DFT results

DFT-r2SCAN run on rhombohedral ScNaSe₂ (R3̄m) finished: mass density = 4.10 g/cm^3, energy above the convex hull of competing phases = -138 meV atom⁻¹, cohesive energy per atom = 4.39 eV/atom
r²SCAN+rVV10 run on orthorhombic Li₃Ga₂O₆B (Cmc2₁) finished: mass density = 3.69 g/cm^3, cohesive energy per atom = 5.19 eV/atom